DFT (r2SCAN) predicts that the (100) facet of orthorhombic Mg2N3Ta (Cmc2_1) (outermost layer Mg, subsurface N, from the bulk band edges) has an ionization potential of 4.97 eV.
hybrid DFT (HSE06) predicts that the (110) facet of cubic Cu3Sb4Tb3 (I-43d) (outermost layer a half-occupied layer of Sb, subsurface TbCu, from the bulk band edges) (remark: 4f levels left out) has an ionization potential of 4.92 eV.
r²SCAN+rVV10 gives the (111) facet of triclinic C28H28CuN14 (P-1) (outermost layer H, subsurface N (out of C2HN2), C, H (out of CH), C, HN2, C (out of CH), CHN, H, H, H, C2HN (out of C2HN2), CH, CH3 and C2H2, from the bulk band edges) an ionization potential of 5.48 eV.
hybrid DFT (HSE06) predicts that the (001) facet of tetragonal Mg2O4Sn (P4_122) (outermost layer a half-occupied layer of Mg, subsurface MgSnO4, from the bulk band edges) has an ionization potential of 7.28 eV.